Calculated properties

formula	system	method	remark	ΔH(298 K) relative to separated reactants [kJ/mol]
product complex of the gas-phase abstraction Ti(CH3CH(CH3)O)4 + OH → Ti(CH3CH(CH2)O)(CH3CH(CH3)O)3 + H2O	doublet	PW6B95-D3(BJ)//ωB97X-D3(BJ)	not checked against measurements	-84.4
an intermediate of the gas-phase ligand exchange AlH(CH3)2 + Al(N(CH3)2)3 → Al(N(CH3)2)(CH3)2 + AlH(N(CH3)2)2	singlet, with both the old and the new bonds	PBE0-D3(BJ)//ωB97X-D3(BJ)	not checked against measurements	-177.9
reactant complex of the gas-phase abstraction Ru(MeCp)2 + OH → Ru(cyclo[C(CH2)CHCHCHCH])(MeCp) + H2O	doublet	PBE0-D3(BJ)//ωB97X-D3(BJ)	not checked against measurements	-20.2
the product complex of the gas-phase protolysis RuHCl3 + H2 → RuH2Cl2 + HCl	singlet	r2SCAN-D4//ωB97X-D3(BJ)	not checked against measurements; a ground state's spin is unsure	46.8